Calculated properties

| compound | case | theory | remark | distance from O to its nearest bonded Hf neighbour [Å] | longest O–Hf bond length [Å] | O–Ti bond length to the adsorbate [Å] |
|---|---|---|---|---|---|---|
| hydroxylated monoclinic HfO₂(1̄11) surface (2.3 terminal OH/nm², 2.3 bridging OH/nm²) | surface O atom (bonded to 2 Hf, and to Ti of the adsorbate; 0.5 Å below the adsorbate-free surface's top heavy atom) beside intact adsorbed TiI4, adsorption density 0.76 nm⁻² | r2SCAN+rVV10 | a bond of the surface opens | 2.18 | 2.41 | 1.74 |